{"formula": "B3P2N", "sg": "Cmc21", "xc": "DFT (PBEsol)", "remark": "doubtful: it includes the strain energy of another functional's geometry", "energy relative to the composition-weighted average of BN and BP in their P63mc forms [meV atom⁻¹]": 264.5}